Simulation summary

BaAl2ZrO6 [P21/m], at 3 GPa; rev-vdW-DF2; calculated bandgap: 2.15 eV